Q: What does PBEsol give for hexagonal ruthenium in P63/mmc (in tension along [2-1-10], other stresses relaxed)?
A: The true stress at 1% tensile strain is 5.03 GPa, the true stress at 2.5% tensile strain is 11.8 GPa, the true stress at 5% tensile strain is 21.0 GPa, the true stress at 7.5% tensile strain is 27.4 GPa, the true stress at 10% tensile strain is 31.2 GPa and the true stress at 12.5% tensile strain is 32.1 GPa.

Task: estimate the r2SCAN result for ordered Mg-for-Si substitution (1 per 16 Si sites) in silicon in Fd-3m (neutral Si15Mg cell of symmetry F-43m, in tension along [111], other stresses relaxed).
Answer: true stress at 1% tensile strain 1.08 GPa, true stress at 2.5% tensile strain 2.47 GPa, true stress at 5% tensile strain 4.96 GPa, true stress at 7.5% tensile strain 8.10 GPa, true stress at 10% tensile strain 11.1 GPa and true stress at 12.5% tensile strain 13.6 GPa

Q: What does r2SCAN give for cubic carbon in Fd-3m (in tension along [111], other stresses relaxed)?
A: The true stress at 13.8% tensile strain is 86.3 GPa and the true stress at 15% tensile strain is 75.3 GPa.

Q: What does r2SCAN give for ordered Be-for-Al substitution (1 per 8 Al sites) in aluminum nitride in P63mc (wurtzite structure, neutral Al7BeN8 cell of symmetry P3m1, in tension along [0001], other stresses relaxed)?
A: The true stress at 1% tensile strain is 1.99 GPa, the true stress at 2.5% tensile strain is 5.26 GPa, the true stress at 5% tensile strain is 12.8 GPa, the true stress at 7.5% tensile strain is 21.6 GPa, the true stress at 8.8% tensile strain is 25.7 GPa and the true stress at 10% tensile strain is 29.5 GPa.

Q: What does RPBE give for Al in Fm-3m (in tension along [111], other stresses relaxed)?
A: The true stress at 1% tensile strain is 0.83 GPa, the true stress at 2.5% tensile strain is 1.99 GPa, the true stress at 5% tensile strain is 3.71 GPa, the true stress at 7.5% tensile strain is 5.19 GPa, the true stress at 10% tensile strain is 6.45 GPa and the true stress at 12.5% tensile strain is 7.51 GPa.

Q: What does r2SCAN give for cubic indium antimonide in F-43m (in tension along [111], other stresses relaxed)?
A: The true stress at 15% tensile strain is 7.94 GPa, the true stress at 17.5% tensile strain is 8.05 GPa, the true stress at 18.8% tensile strain is 7.90 GPa and the true stress at 20% tensile strain is 7.53 GPa.

Q: What does PBEsol give for orthorhombic titanium disilicide in Fddd (C54 structure, axes b < a < c, in tension along [011], other stresses relaxed)?
A: The true stress at 1% tensile strain is 3.31 GPa, the true stress at 2.5% tensile strain is 7.86 GPa, the true stress at 5% tensile strain is 14.1 GPa, the true stress at 7.5% tensile strain is 19.4 GPa and the true stress at 10% tensile strain is 23.5 GPa.

Q: What does r2SCAN give for cubic tantalum in Im-3m (in uniaxial strain normal to (100), lateral lattice held)?
A: The true stress at 1.2% tensile strain is 3.11 GPa, the true stress at 3% tensile strain is 7.47 GPa, the true stress at 6% tensile strain is 13.8 GPa, the true stress at 9% tensile strain is 18.6 GPa, the true stress at 12% tensile strain is 22.5 GPa and the true stress at 15% tensile strain is 25.7 GPa.

Task: estimate the RPBE result for hexagonal tantalum nitride in P-6m2 (WC-type structure, in tension along [2-1-10], other stresses relaxed).
Answer: true stress at 15% tensile strain 51.2 GPa, true stress at 17.5% tensile strain 54.9 GPa, true stress at 20% tensile strain 57.5 GPa, true stress at 22.5% tensile strain 58.8 GPa, true stress at 25% tensile strain 59.1 GPa and true stress at 27.5% tensile strain 58.8 GPa

Q: What does r2SCAN give for cubic gallium arsenide in F-43m (under a constant hydrostatic tension of 2 GPa, in tension along [111], other stresses relaxed, stress and strain counted from the hydrostatic state)?
A: The true stress at 13.8% tensile strain is 10.8 GPa, the true stress at 15% tensile strain is 10.7 GPa and the true stress at 17.5% tensile strain is 9.63 GPa.

Task: estimate the r2SCAN result for cubic molybdenum in Im-3m (in uniaxial strain normal to (110), lateral lattice held).
Answer: true stress at 18% tensile strain 41.8 GPa

Q: What does RPBE give for cubic titanium nitride in Fm-3m (in uniaxial strain normal to (110), lateral lattice held) (remark: past the first instability in r2SCAN)?
A: The true stress at 9% tensile strain is 32.6 GPa, the true stress at 12% tensile strain is 39.1 GPa, the true stress at 15% tensile strain is 43.9 GPa, the true stress at 18% tensile strain is 47.3 GPa, the true stress at 21% tensile strain is 49.5 GPa and the true stress at 24% tensile strain is 50.7 GPa.

Q: What does r2SCAN give for cubic germanium in Fd-3m (under a constant hydrostatic pressure of 4 GPa, in tension along [100], other stresses relaxed, stress and strain counted from the hydrostatic state)?
A: The true stress at 1% tensile strain is 1.14 GPa, the true stress at 2.5% tensile strain is 2.82 GPa, the true stress at 5% tensile strain is 5.75 GPa, the true stress at 7.5% tensile strain is 8.63 GPa, the true stress at 10% tensile strain is 11.3 GPa and the true stress at 12.5% tensile strain is 13.9 GPa.